Calculated properties

rutile germanium oxide (space group P4$_2$/mnm), N$_\text{O}$–N$_\text{O}$ pair, charge +1, spin 1/2, about C1 symmetry, nucleus: Ge with 5 O at 1.86 to 1.94 Å and 1 N at 1.96 Å, 2.74 Å from the atom with the most spin; DD-PBE0 on HSE06 geometries (remark: this charge is never the stable one); quadrupole coupling eQVzz/h of ⁷³Ge 30.9 MHz; net spin on the atom (in its Voronoi cell) 0.015 electrons